* Ba<sub>2</sub>S<sub>4</sub>V (P2<sub>1</sub>/m, no. 11), neutral Vac<sub>Ba</sub> (11-fold site), calculated in a cell of 28 atoms: PBEsol near-Fermi-level density of states (DOS, window half-width ≈ 0.4 eV) 0.475 states/eV per atom, spin polarization near E<sub>F</sub> 54.97 %, net spin magnetisation per cell 2 μB, maximum local spin moment 0.457 μB